Computed values

According to PBEsol+DMFT at 600 K with J = 1 eV, CrBO3 [R-3c] (j: 1.0, double counting: following, kelvin: 600) has a spectral weight on magnetic ions normalised to the total at the poorer edge of the DMFT energy gap, assigned 0 if there is no gap or a broad band sets it of 74 %. At the PBE level, the Sm-Rh compound SmRh₃ [R3̄m] shows a density ρ of 10.69 g cm⁻³, an E_hull (compound itself excluded from the hull) of 5 meV/atom and a total DOS at the Fermi energy of 1.04 per eV per atom. According to r²SCAN+U+rVV10, chromium hafnium fluoride (CrHfF₆) [I4/mmm] has a largest local moment of 3.16 μB, a magnetic polarization J of 0.00 T and a FM stabilisation energy against the most favourable competing order of -1 meV per magnetic atom. According to PBE, the Hf-Ir-Pt compound HfIrPt [P6₃/mmc] has an average volume per atom of 16.9 Å3/atom. According to r²SCAN+U+rVV10, Ca7Fe2O10 [R-3m] has an average volume per atom of 13.2 Å3/atom. According to PBEsol, B1 Eu1 O5 Ti1 [C2/c] has a f → unoccupied band transition energy within Hubbard-I of 8.1 eV. At the HSEsol level, As1 Br5 K2 [I4mm] shows a theoretical E_gap of 3.34 eV. At the r2SCAN level, the Na-Tl compound NaTl₃ [I4/mmm] shows an average volume per atom of 28.2 Å3/atom. According to HSE06, Ba2PbTeO6 [C2/m] has a heat of formation of -1.92 eV per atom. In experiments on LaOBr (P4/nmm), the density is 6.11 g/cm³ (PbFCl type, X-ray density from lattice constants, X-ray diffraction). According to r²SCAN+D3, LaOBr [P4/nmm] has a density ρ of 6.11 g cm⁻³ and an E_hull (compound itself excluded from the hull) of -177 meV/atom. According to r2SCAN, vanadium molybdenum boride (VMoB₄) [P2₁/m] has a theoretical E_gap of 0.00 eV. At the r²SCAN+rVV10 level, Cu1 Rb1 S1 Sb2 Se3 [Cmcm] shows a density ρ of 5.32 g cm⁻³ and a cohesion energy of 3.24 eV per atom. According to r²SCAN+rVV10, silver cadmium hafnium telluride (Ag₂CdHfTe₄) [P4̄2m] has a density ρ of 6.28 g cm⁻³ and a cohesion energy of 3.52 eV per atom. According to PBE, cesium nickel chloride (Cs₃NiCl₅) [I4/mcm] has a largest local moment of 1.43 μB, a magnetic polarization J of 0.07 T and a FM stabilisation energy against the most favourable competing order of 0.0 meV per magnetic atom. According to PBE, V3Al [Pm-3n] has a largest local moment of 0.22 μB, a magnetic polarization J of 0.20 T, a spin polarization ratio at the Fermi energy (absolute value) of 17 % and a FM stabilisation energy against the most favourable competing order of 2 meV per magnetic atom. At the r2SCAN level, lutetium tungsten nitride (LuWN₃) [Pna2₁] shows a net magnetic moment μ of 0.00 Bohr magnetons per atom.